Relaxed structures from a DFT study of these cases:
- the reaction Cu* + Cl* + HNMe2(g) → Cu(NMe2)* + HCl(g) at a top Cu atom (originally bonded to 3 Cl) on CuCl(110)
- the reaction Cu(NMe2)* → Cu vacancy + Cu(NMe2)(g) at a top Cu atom (originally bonded to 3 Cl) on CuCl(110)
- the reaction Cu* + Cl* → Cu vacancy + CuCl(g) at a top Cu atom (originally bonded to 3 Cl) on CuCl(110)
- the reaction Cu* + Cl* + HNMe2(g) → Cu vacancy + Cu(NMe2)(g) + HCl(g) at a top Cu atom (originally bonded to 3 Cl) on CuCl(110)
- the etch reaction CuCl(s) + HNMe2(g) → Cu(NMe2)(g) + HCl(g) of bulk CuCl (F-43m)
- a top Cu atom (originally bonded to 3 Cl) carrying 1 NMe2 (the surface has 1 Cl fewer) on CuCl(110)

They can include metastable forms and reference structures, such as a clean host or a free molecule. Learned potentials proposed many of the starting structures, and made any amorphous part.

A slab (C2Cl39Cu40H6N), relaxed in r2SCAN+rVV10 with the first 32 atoms held:
88
Lattice="13.0353 0 0 -4.3451 12.2898 0 0 0 27.5" pbc="T T F"
Cl 12.092 0.632 6
Cl 7.573 3.756 6.148
Cl -0.889 9.803 6.06
Cl 0.627 3.82 6.333
Cl 3.107 6.953 6.313
Cl 5.099 0.715 6.448
Cl 9.608 7.147 6.45
Cl 5.309 10.296 6.463
Cu 8.016 5.711 7.099
Cu 1.366 5.764 7.077
Cu 10.294 0.225 7.222
Cu 11.758 2.483 7.181
Cu 5.871 2.699 7.224
Cu 3.611 8.974 7.188
Cu -2.691 9.455 7.328
Cu -1.094 11.67 7.266
Cu 2.145 3.43 7.918
Cu 6.045 8.844 7.964
Cu 6.531 0.424 8.143
Cu -1.965 7.074 8.071
Cl 1.945 0.923 8.221
Cl 4.275 4.064 8.2
Cu 4.342 6.754 8.201
Cu 12.612 0.35 8.257
Cu 8.169 3.28 8.26
Cl 10.572 4.003 8.264
Cu -0.366 9.421 8.283
Cl 8.449 10.142 8.255
Cl 1.986 10.181 8.281
Cl 8.697 0.835 8.622
Cl 6.624 6.789 8.587
Cl 0.17 7.002 8.607
Cu 11.831 2.828 9.731
Cu 5.43 2.948 9.802
Cu 3.259 9.047 9.77
Cu -1.304 12.061 9.832
Cu -3.207 9.326 9.851
Cl 0.988 3.773 10.031
Cl 5.448 9.902 10.121
Cl 5.266 0.69 10.243
Cl 9.852 6.964 10.173
Cl 3.286 6.834 10.278
Cl 11.824 0.647 10.358
Cl 7.57 3.797 10.368
Cl -1.039 9.889 10.407
Cu 1.145 5.963 10.713
Cu 7.837 6.066 10.757
Cu 5.226 12.04 10.79
Cl 2.061 0.927 11.797
Cl 4.437 3.715 11.93
Cl 11.074 3.893 11.901
Cl 2.329 9.999 11.877
Cu 2.165 3.797 12.021
Cl 8.672 9.964 11.972
Cu 10.56 6.238 12.245
Cl 6.356 7.004 12.229
Cl -0.148 7.068 12.236
Cu 6.294 9.525 12.192
Cu 8.891 4.016 12.336
Cu 0.009 0.255 12.402
Cu 5.321 0.51 12.424
Cl 8.563 0.956 12.355
Cu 3.933 5.809 12.439
Cu 0.285 9.638 12.596
Cu -1.198 11.692 12.904
Cu 8.233 6.398 13.236
Cu 9.748 8.524 13.245
Cu 3.954 9.406 13.243
Cu -0.709 2.594 13.336
Cu 1.522 5.9 13.28
Cu 5.39 11.641 13.3
Cu 6.464 2.303 13.951
Cl 1.061 3.802 14.025
Cl 3.226 7.2 14.024
Cl 11.736 0.626 14.144
Cl -1.345 9.86 14.084
Cl 7.652 4.06 14.177
N 5.375 0.789 14.275
H 3.626 1.979 14.408
Cl 5.779 9.775 14.445
Cl 10.037 6.724 14.49
H 2.636 11.734 14.547
C 4.149 1.211 14.978
H 3.467 0.362 15.137
C 1.715 12.034 15.052
H 1.077 11.148 15.167
H 4.393 1.616 15.968
H 6.316 0.11 16.053

A slab (C2Cl39Cu40H6N), relaxed in r2SCAN+rVV10 with the first 32 atoms held:
88
Lattice="13.0353 0 0 -4.3451 12.2898 0 0 0 27.5" pbc="T T F"
Cl 12.092 0.632 6
Cl 7.573 3.756 6.148
Cl -0.889 9.803 6.06
Cl 0.627 3.82 6.333
Cl 3.107 6.953 6.313
Cl 5.099 0.715 6.448
Cl 9.608 7.147 6.45
Cl 5.309 10.296 6.463
Cu 8.016 5.711 7.099
Cu 1.366 5.764 7.077
Cu 10.294 0.225 7.222
Cu 11.758 2.483 7.181
Cu 5.871 2.699 7.224
Cu 3.611 8.974 7.188
Cu -2.691 9.455 7.328
Cu -1.094 11.67 7.266
Cu 2.145 3.43 7.918
Cu 6.045 8.844 7.964
Cu 6.531 0.424 8.143
Cu -1.965 7.074 8.071
Cl 1.945 0.923 8.221
Cl 4.275 4.064 8.2
Cu 4.342 6.754 8.201
Cu 12.612 0.35 8.257
Cu 8.169 3.28 8.26
Cl 10.572 4.003 8.264
Cu -0.366 9.421 8.283
Cl 8.449 10.142 8.255
Cl 1.986 10.181 8.281
Cl 8.697 0.835 8.622
Cl 6.624 6.789 8.587
Cl 0.17 7.002 8.607
Cu 11.801 2.819 9.703
Cu 5.596 2.932 9.71
Cu 3.279 8.955 9.693
Cu -1.188 12.18 9.835
Cu -3.17 9.367 9.852
Cl 0.919 3.803 10.039
Cl 5.423 9.912 10.102
Cl 5.344 0.697 10.218
Cl 9.882 7.006 10.205
Cl 3.294 6.791 10.318
Cl 11.837 0.691 10.376
Cl 7.644 3.74 10.403
Cl -1.01 9.968 10.416
Cu 1.129 6.009 10.73
Cu 5.292 12.09 10.703
Cu 7.998 5.904 10.922
Cl 4.296 3.665 11.785
Cl 2.181 0.907 11.88
Cl 2.363 9.936 11.901
Cl 8.686 10.113 11.909
Cu 1.653 3.465 12.118
Cl 10.789 4.002 12.104
Cl 6.44 7.094 12.141
Cu 6.357 9.581 12.138
Cl 8.401 0.804 12.268
Cu 10.615 6.402 12.319
Cl -0.093 7.08 12.319
Cu 1.777 12.146 12.374
Cu 0.103 0.499 12.464
Cu 4.108 5.68 12.609
Cu 0.264 9.882 12.58
Cu 8.793 4.357 13.035
Cu 5.935 3.671 13.217
Cu 1.616 5.83 13.236
Cu 8.331 6.834 13.233
Cu 9.893 8.846 13.243
Cu 4.048 9.351 13.248
Cu 5.399 11.648 13.246
Cu -0.658 2.832 13.304
Cu -0.64 12.159 13.29
Cl 11.624 0.811 14.017
Cl 5.341 1.127 14.047
Cl 3.331 7.16 14.023
Cl -1.347 10.159 14.058
Cl 1.136 3.838 14.244
N 7.404 4.107 14.339
Cl 5.879 9.824 14.416
H 8.199 2.146 14.563
Cl 10.077 7.059 14.555
H 6.622 6.055 14.715
C 7.912 2.997 15.178
C 7.03 5.199 15.258
H 8.78 3.324 15.764
H 7.137 2.661 15.878
H 7.89 5.531 15.854
H 6.253 4.859 15.954

A slab (C2Cl39Cu40H6N), relaxed in r2SCAN+rVV10 with the first 32 atoms held:
88
Lattice="13.0353 0 0 -4.3451 12.2898 0 0 0 27.5" pbc="T T F"
Cl 12.092 0.632 6
Cl 7.573 3.756 6.148
Cl -0.889 9.803 6.06
Cl 0.627 3.82 6.333
Cl 3.107 6.953 6.313
Cl 5.099 0.715 6.448
Cl 9.608 7.147 6.45
Cl 5.309 10.296 6.463
Cu 8.016 5.711 7.099
Cu 1.366 5.764 7.077
Cu 10.294 0.225 7.222
Cu 11.758 2.483 7.181
Cu 5.871 2.699 7.224
Cu 3.611 8.974 7.188
Cu -2.691 9.455 7.328
Cu -1.094 11.67 7.266
Cu 2.145 3.43 7.918
Cu 6.045 8.844 7.964
Cu 6.531 0.424 8.143
Cu -1.965 7.074 8.071
Cl 1.945 0.923 8.221
Cl 4.275 4.064 8.2
Cu 4.342 6.754 8.201
Cu 12.612 0.35 8.257
Cu 8.169 3.28 8.26
Cl 10.572 4.003 8.264
Cu -0.366 9.421 8.283
Cl 8.449 10.142 8.255
Cl 1.986 10.181 8.281
Cl 8.697 0.835 8.622
Cl 6.624 6.789 8.587
Cl 0.17 7.002 8.607
Cu 3.283 9.038 9.743
Cu 5.34 2.917 9.817
Cu -1.296 12.092 9.832
Cu 11.756 2.914 9.855
Cu -3.21 9.344 9.863
Cl 0.985 3.719 10.057
Cl 5.435 9.898 10.129
Cl 5.307 0.676 10.203
Cl 9.836 6.97 10.155
Cl 7.499 3.836 10.342
Cl 3.272 6.826 10.274
Cl 11.867 0.671 10.361
Cl -1.039 9.909 10.404
Cu 1.158 5.891 10.724
Cu 7.798 6.116 10.741
Cu 5.358 12.098 10.71
Cl 2.215 0.787 11.9
Cl 10.812 3.841 11.912
Cl 2.269 9.94 11.917
Cl 4.444 3.647 11.985
Cl 8.654 9.965 11.954
Cu 2.157 3.654 12.052
Cu 6.081 0.029 12.233
Cu 10.55 6.163 12.188
Cl -0.155 7.01 12.224
Cl 6.306 7.036 12.229
Cu 6.288 9.49 12.197
Cl 8.416 0.792 12.269
Cu 0.122 0.271 12.418
Cu 3.83 5.738 12.376
Cu 7.876 4.043 12.498
Cu 0.161 9.469 12.522
Cu 8.242 6.49 13.143
Cu -0.704 11.858 13.138
Cu -0.817 2.634 13.187
Cu 9.828 8.574 13.214
Cu 1.475 5.788 13.297
Cu 3.938 9.348 13.257
Cu 5.403 11.606 13.25
Cu 6.469 2.247 13.948
Cl 11.666 0.623 14.009
Cl 0.989 3.71 14.016
Cl 3.182 7.138 13.988
Cl -1.388 9.893 14.056
Cl 5.372 0.441 14.342
N 7.559 3.757 14.326
Cl 10.015 6.71 14.417
H 9.324 2.608 14.53
Cl 5.751 9.755 14.453
H 5.881 5.029 14.555
C 8.756 3.354 15.088
C 6.775 4.731 15.104
H 9.407 4.214 15.28
H 7.365 5.633 15.329
H 8.468 2.923 16.054
H 6.468 4.3 16.064
